First-principles data

r2SCAN+rVV10 gives Ba₈Cu₂Ni (C2/m, monoclinic) a 5p-projected electron count per Ba site in the occupied bands of 6.0, a band center ε_5p − EF of occupied Ba states of -14.46 eV, a 3d-projected electron count per Ni site in the occupied bands of 9.2, a band center ε_3d − EF of occupied Ni states of -1.65 eV, a 3d-projected electron count per Cu site in the occupied bands of 9.9 and a band center ε_3d − EF of occupied Cu states of -2.92 eV.
r2SCAN shifted to the HSE06 gap predicts that Li8P2S (Immm) has a theoretical absorption onset energy minus bandgap of 0.78 eV, an optical absorption edge at 10 μm⁻¹ (direct transitions only) of 3.83 eV, a direct optical absorption coefficient α at λ = 589 nm of 0.00 per μm and an ideal PCE at 0.5 μm absorber thickness (direct transitions only) of 6.0 %.
r2SCAN+rVV10 gives AsBa₄OP (Cmcm, orthorhombic) an electron band mass of 0.30 mₑ.
r2SCAN predicts that LaCo6Sn4 (P-6m2) has an E_form of 0.02 eV per atom.